According to TASK, a C vacancy near the SiO2 interface on both polar faces of 4H-SiC (model 3) (depth 5.8 Å in 4H-SiC from interface 2, C-face (000-1) 4H-SiC/SiO2, 4-fold Si-coordinated site) (remark: one site in one model; the same calculation in HSE06 missed its lab check) has a position of the +2/+1 charge transition level relative to the valence-band maximum of 4H-SiC of 1.27 eV, a position of the +1/0 charge transition level relative to the valence-band maximum of 4H-SiC of 1.36 eV and a position of the 0/-2 charge transition level relative to the valence-band maximum of 4H-SiC of 2.43 eV. At the HISS level, interstitial H near the interface of Al2O3 on 4H-SiC(0001) (0.4 Å into the amorphous Al2O3 from interface 2, the C face, (000-1), of 4H-SiC against Al2O3, bonded to 1 C at charge +1, bonded to 1 C at charge -1) (remark: one site in one model; includes a wider rearrangement of the stack; the same calculation in HSE06 missed its lab check) shows a position of the +1/-1 charge transition level relative to the valence-band maximum of 4H-SiC of 0.85 eV.